Simulation summary

## Co (P63/mmc), cleavage through a sheet of Sc on Co sites in the (0001) plane, 4.78 Sc per nm² or 1 per 4 primitive cells of the plane, neutral cell, cut between atomic planes 1.98 Å apart
RPBE on rescaled PBEsol geometries results
remark: the same calculation in PBEsol missed its lab check
change in relaxed ideal work of fracture per Sc atom (energy at the new surface minus that in the bulk, negative if embrittling): -1.15 eV
change in relaxed work of separation ΔW_sep/W_sep,0 relative to the pure crystal: -22.1 %